DFT-r2SCAN run on PdAs2O6 (#162) finished: electron effective mass = 3.10 m_e
DFT-r2SCAN run on Pt4Cd3Al (#123) finished: DOS at E_F = 0.26 per eV per atom
DFT-r2SCAN run on ZrSnTe (#129) finished: unscreened plasma energy of the conduction electrons = 2.29 eV, lowest of the three principal unscreened plasma energies = 0.81 eV, first (lowest) plasmon energy = 17.27 eV, solar energy absorption of an opaque layer = 52 %, visible light transmittance of a 10 nm film = 22 %, bandwidth of hyperbolic dispersion = 0.41 eV
r2SCAN+rVV10 run on Mg(H2PO4)2·2H2O (#14) finished: average partial charge on magnesium by Bader partitioning = 1.79 e, average partial charge on hydrogen by Bader partitioning = 0.66 e, average partial charge on phosphorus by Bader partitioning = 3.89 e, average partial charge on oxygen by Bader partitioning = -1.48 e
r2SCAN+rVV10 run on P4S5 (#4) finished: electron DOS effective mass = 1.8 m_e, CB effective density of states at 300 K = 6.1e+19 cm⁻³, gap to the next-higher conduction band = 0.02 eV, m_h* = 3.7 m_e, DOS effective mass m*_DOS (holes) = 4.7 m_e, valence band effective density of states N_v at 300 K = 2.6e+20 cm⁻³
DFT-r2SCAN run on spinel FeIn2S4 finished: spacing between the uppermost valence band and the next one of like spin = 0.17 eV
DFT-r2SCAN run on Th(AsO4)F (#12) finished: atomic volume = 16.1 Å³/atom
DFT-r2SCAN run on Pd5Pt6Al (#71) finished: reflectivity for light of wavelength 450 nm = 66 %, reflectivity for light of wavelength 550 nm = 71 %, reflectivity for light of wavelength 633 nm = 74 %, reflectivity for light of wavelength 650 nm = 74 %